DFT-r2SCAN predicts that Cu5Pd6Ta(010) (space group Cmmm) (17.6 Å film) has an average nearest-neighbor distance of 2.606 Å, a slab thickness between the outermost nuclei of 15.80 Å and a minimum interatomic distance of 2.556 Å.
DFT-r2SCAN gives the (110) surface of Zr3Fe2Cu (space group P4/mmm) (8.8 Å film) an average nearest-neighbor distance of 2.605 Å, a slab thickness between the outermost nuclei of 6.847 Å and a minimum interatomic distance of 2.475 Å.
DFT-r2SCAN predicts that InTiHfN(10-10) (space group P-3m1) (8.2 Å film) has an average nearest-neighbor distance of 2.332 Å, a slab thickness between the outermost nuclei of 7.634 Å and a minimum interatomic distance of 2.008 Å.
DFT-HSE06 gives Ga2CuAsSe2(010) (space group Cmc21) (3.4 Å film) an average nearest-neighbor distance of 2.363 Å, a slab thickness between the outermost nuclei of 2.347 Å and a minimum interatomic distance of 2.338 Å.
DFT-r2SCAN predicts that the (001) surface of Zr8Au (space group I4/mmm) (4.2 Å film) has an average nearest-neighbor distance of 2.914 Å, a slab thickness between the outermost nuclei of 2.085 Å and a minimum interatomic distance of 2.857 Å.
DFT-r2SCAN gives RhTaGe(010) (space group Pnma) (3.8 Å film) an average nearest-neighbor distance of 2.522 Å, a slab thickness between the outermost nuclei of 2.855 Å and a minimum interatomic distance of 2.507 Å.
DFT-r2SCAN gives AlBaLiF6(11-20) (space group P312) (7.7 Å film) an average nearest-neighbor distance of 1.851 Å, a slab thickness between the outermost nuclei of 7.000 Å and a minimum interatomic distance of 1.725 Å.
DFT-r2SCAN gives the (010) surface of PtPdIn (space group C2/m) (8.2 Å film) an average nearest-neighbor distance of 2.737 Å, a slab thickness between the outermost nuclei of 6.398 Å and a minimum interatomic distance of 2.691 Å.
DFT-r2SCAN gives ZnCu2Au(100) (space group I4/mmm) (5.6 Å film) an average nearest-neighbor distance of 2.597 Å, a slab thickness between the outermost nuclei of 3.781 Å and a minimum interatomic distance of 2.557 Å.
DFT-r2SCAN predicts that the (100) surface of AgCu (space group P4/nmm) (4.3 Å film) has an average nearest-neighbor distance of 2.569 Å, a slab thickness between the outermost nuclei of 2.942 Å and a minimum interatomic distance of 2.410 Å.
DFT-r2SCAN predicts that full-Heusler AlAu2Sc(110) (4.6 Å film) has an average nearest-neighbor distance of 2.714 Å, a slab thickness between the outermost nuclei of 2.371 Å and a minimum interatomic distance of 2.693 Å.
DFT-PBEsol predicts that a (11-20) film of NiAuIn2 (about 8 Å thick, with Ag for the outermost In) has an average nearest-neighbor distance of 2.572 Å, a thickness d from the bottommost to the topmost atom of 6.337 Å and a nearest-neighbour distance from a substitution site to the rest of the slab of 2.595 Å.
DFT-PBEsol gives a (10-10)-oriented surface of CoO (cobalt monoxide) (space group P63mc) (14.9 Å film) (remark: not the ground state; doubtful) an average nearest-neighbor distance of 1.860 Å, a slab thickness between the outermost nuclei of 13.51 Å and a minimum interatomic distance of 1.825 Å.
DFT-r2SCAN predicts that the (010) surface of AuSn3Sb (space group P21/c) (4.5 Å film) has an average nearest-neighbor distance of 2.807 Å, a slab thickness between the outermost nuclei of 3.079 Å and a minimum interatomic distance of 2.719 Å.
DFT-r2SCAN predicts that Sn2Ni2ScLa(10-10) (space group P-3m1) (3.8 Å film) has an average nearest-neighbor distance of 2.676 Å, a slab thickness between the outermost nuclei of 2.998 Å and a minimum interatomic distance of 2.486 Å.
DFT-r2SCAN gives Bi2Ti(101) (space group I4/mcm) (4.5 Å film) an average nearest-neighbor distance of 2.752 Å, a slab thickness between the outermost nuclei of 3.049 Å and a minimum interatomic distance of 2.567 Å.